Within PET-OMat-S (machine-learned potential), Bi replacing S in B1 cadmium sulfide (1 in 16) is found to have a substitution energy of 2.65 eV.
In replacing Ba in cubic barium stannate (1 in 8) was studied in PET-OMat-S (machine-learned potential), where its substitution energy equals 4.92 eV.
Sb replacing Ge in A15 niobium-germanium (1 in 8) was studied in PW91 (remark: doubtful: it includes the strain energy of another functional's geometry), where its substitution energy equals 0.05 eV.
Within GGA-PBE, Ge substituting for Sb in NiSb2O4 (P42/mbc) (1 in 8) (remark: not the ground state; doubtful: it includes the strain energy of another functional's geometry) is found to have a substitution energy of -0.07 eV.
W replacing Re (12-fold site) in Re3N (rhenium nitride) (Amm2) (under +3% of biaxial strain in the (11-20) plane, 1 in 24) was studied in GGA-PBEsol, where its substitution energy equals 0.14 eV.
Ge replacing Al in lanthanum aluminate (I4/mcm) (1 in 8) was studied in r²SCAN (remark: doubtful: it includes the strain energy of another functional's geometry), where its substitution energy equals 6.78 eV.
Zn replacing Sb in Ge2SbGaTe5 (P3m1) (1 in 4) was studied in PET-MAD-S 1.6 (machine-learned potential) (remark: doubtful: it includes the strain energy of another functional's geometry), where its substitution energy equals -0.28 eV.
Within GGA-PBE, Fe replacing Ni in NbNiSi (niobium nickel silicide) (F-43m) (1 in 8) (remark: doubtful: it includes the strain energy of another functional's geometry) is found to have a substitution energy of -0.98 eV.
Ga replacing Ge in GeCSi6 (R3) (1 in 4) was studied in LDA (remark: doubtful: it includes the strain energy of another functional's geometry), where its substitution energy equals 0.04 eV.
Within PET-OMat-S (machine-learned potential), Hg substituting for Li (site 2 of 2) in Li4AgCl5 (R-3m) (1 in 12) is found to have a substitution energy of 3.78 eV.
Within GGA-PBEsol, Pt substituting for Ag in Y2CoAgSb2 (R3m) (1 in 4) is found to have a substitution energy of -1.40 eV.
O replacing N (site 2 of 6) in ordered In0.5Sc0.5N (Cm) (1 in 18) was studied in r2SCAN+D3(BJ)-ATM (remark: doubtful: it includes the strain energy of another functional's geometry), where its substitution energy equals -1.99 eV.